Experimentally, Ni (Fm-3m) has a work function of 5.22 eV. With PBEsol, we obtain for Ni (557) in Fm-3m, no. 225 (unreconstructed, vicinal to (111)) (remark: not checked against measurements) a work function of 5.0 eV.
As measured, W (Im-3m) has a work function of 4.5 eV (approximate). Calculations on W (501) in Im-3m, no. 229 (unreconstructed, vicinal to (100)) with RPBE on rescaled PBEsol geometries (remark: not checked against measurements) yield a work function of 3.9 eV.